DFT results

Compound & Space group & System & Method & Remark & In-s fraction of the projected DOS at the Fermi energy [%] & In-p fraction of the projected DOS at the Fermi energy [%] \\
\hline
Lu2Ni2In & Cmmm & with the a axis shorter than b & r²SCAN & not checked against measurements & 1 & 17 \\